{"compound": "cubic MgCa₃N", "space_group": "Pm3̄m", "system": "Pb dopant on a Mg site, site fraction 1/8", "method": "r2SCAN+rVV10", "substitution energy E_sub [eV]": -2.18}
{"compound": "monoclinic SnPb₄S₃Se₂", "space_group": "Cm", "method": "BEEF-vdW", "remark": "doubtful", "electron band mass [m_e]": 0.22}
{"compound": "arsenopyrite-type iridium dinitride", "method": "HSE06", "calculated largest spacing between adjacent energy levels near the Fermi level [eV]": 1.114, "calculated HOMO-LUMO gap [eV]": 1.114}
{"compound": "orthorhombic Al₄CuRuW₂", "space_group": "Pmm2", "system": "neutral Cu-on-Al antisite (next to 8 Al and 4 W), cell size N_atoms = 32", "method": "WC", "density of states N(E) averaged over approximately E_F ± 0.4 eV [states/eV per atom]": 0.603}